Computed values

With GGA-PBE, we obtain for neutral V(Ti) in TiSi [Cmmm, #65] (calculated in a cell of 32 atoms) a mean outward relaxation of the nearest neighbours around the defect of -0.062 Å and a greatest distance moved by any host atom of 0.149 Å.
Calculations on MgPdO2 [R-3m, #166] with LDA (remark: doubtful: it includes the strain energy of another functional's geometry) yield a formation enthalpy of -1.54 eV/atom.